First-principles data

monoclinic Sr$_2$In$_2$Bi$_2$As (space group C2/m, No. 12), neutral As-site vacancy, 28-atom supercell, elemental reference states
functional: SCAN+rVV10
remark: doubtful: it includes the strain energy of another functional's geometry
E$_f$: 1.84 eV

trigonal Pt$_5$SSe$_9$ (space group P3m1, No. 156), neutral Se-site vacancy (site 2 of 9), 60-atom supercell, elemental reference states
functional: r²SCAN+D3(BJ)
E$_f$: 2.05 eV

tetragonal Ti$_2$Rh$_3$ (space group I4/mmm, No. 139)
functional: PET-OMAD-S (machine-learned potential)
K$_0$: 196 GPa

UCu2Si2 (space group I4/mmm), (100) surface, 5.8 Å film
functional: DFT (PBEsol)
net spin moment: 0.50 Bohr magnetons per atom

rhombohedral ScGe$_2$BiTe$_5$ (space group R3m, No. 160), Al incorporated on the Ge sublattice (site 1 of 2), x_Al = 25%
functional: r²SCAN+rVV10
DOS near E$_F$ (about ±0.4 eV): 0.291 states/eV per atom

trigonal BaSc$_2$S$_3$ (11$\bar{2}$0) (space group P$\bar{3}$m1, No. 164), 7.6 Å thick
functional: hybrid DFT (HSE06)
remark: doubtful: it includes the strain energy of another functional's geometry
surface energy γ: 0.76 J/m2

Pd13Sn2 (space group P-1), (100) surface, 9.0 Å film
functional: HSEsol
DOS near E$_F$ (about ±0.2 eV): 0.525 states/eV per atom

Mn3Fe4 (space group I4mm), (100) surface, 3.7 Å film
functional: DFT (PBEsol)
remark: doubtful
DOS near E$_F$ (about ±0.2 eV): 1.293 states/eV per atom
spin polarization around the Fermi energy: -11.32 %
maximum spin magnetic moment on a single atom: 3.006 μ_B

monoclinic Y$_2$Ag$_2$Mg$_2$Ga (space group Cm, No. 8)
functional: hybrid DFT (HSE06)
ΔE$_f$: -0.33 eV per atom

orthorhombic FeAgPd$_5$Cu$_2$ (space group Fmm2, No. 42)
functional: DFT (PBEsol)
cell volume per atom: 13.8 A^3/atom

Hf2ZrS3Se3 (space group R3), V substituting for Zr, 1 in 4
functional: r²SCAN+rVV10
lattice parameter a: 6.367 Å
lattice parameter c: 18.12 Å
⟨d$_{NN}$⟩ (dopant site, 6-fold coordination): 2.494 Å
ΔV/V (per-atom volumes): -1.530 %

orthorhombic K$_2$Ag$_2$GeS$_4$ (0 0 1) (space group Fddd, No. 70), 20.7 Å thick
functional: hybrid DFT (HSE06)
calculated lowest direct bandgap: 3.011 eV

tetragonal Ir$_3$Rh (space group P4/mmm, No. 123), neutral Ir-on-Rh antisite, in the iridium-rich limit, using a cell of 32 atoms
functional: DFT (PBEsol)
E$_f$: -0.03 eV

Sr2PbO4-type cadmium orthostannate, Be incorporated on the Sn sublattice, 1 of 4 replaced
functional: MACE-MPA-0 (machine-learned potential)
ΔE$_{sub}$: 2.73 eV

trigonal InAl$_5$N$_5$As (space group P3m1, No. 156), Sn incorporated on the In sublattice, 1 of 4 replaced
functional: DFT (PBEsol)
lattice parameter a: 3.266 Å
lattice parameter c: 16.66 Å
⟨d$_{NN}$⟩ (dopant site, 4-fold coordination): 2.336 Å
ΔV/V (per-atom volumes): 0.232 %

monoclinic Li$_2$Ba$_2$ZrS$_5$ (space group C2/m, No. 12), Ni incorporated on the Li sublattice, 1 of 6 replaced
functional: DFT (r2SCAN)
net magnetic moment of the simulation cell (spin only): 1 μ_B
maximum spin magnetic moment on a single atom: 0.917 μ_B

YTl2GaI6 (space group R3), neutral H interstitial, 30-atom cell, from the pure elements
functional: DFT (r2SCAN)
E$_f$: 0.94 eV

VNiP (space group P-62m), neutral V-on-P antisite (9-fold site), 27-atom cell, from the pure elements
functional: DFT-LDA
remark: doubtful: it includes the strain energy of another functional's geometry
E$_f$: 3.37 eV

ScHf5N6 (space group C2/m), P substituting for N (site 1 of 2), 1 in 18
functional: DFT (PBEsol)
DOS near E$_F$ (about ±0.4 eV): 0.297 states/eV per atom

orthorhombic Hf$_3$CuC (space group Cmcm, No. 63)
functional: BEEF-vdW
DOS near E$_F$ (about ±0.2 eV): 0.465 states/eV per atom

tetragonal YRuSi (space group P4/nmm, No. 129)
functional: DFT (PBEsol)
DOS near E$_F$ (about ±0.4 eV): 0.670 states/eV per atom

monoclinic Co$_8$Pt$_3$ (space group C2/m, No. 12)
functional: DFT (PBEsol)
ΔE$_f$: -0.04 eV per atom

Fe$_4$Al$_3$, thin film exposing the (001) face, ~10 Å thick ({100} of the parent cubic lattice)
functional: DFT (PBEsol)
net spin moment: 1.11 Bohr magnetons per atom

FeCuO (space group P4/nmm), (110) surface, 8.0 Å film
functional: hybrid DFT (HSE06)
remark: not the ground state
calculated electronic band gap: 0.00 eV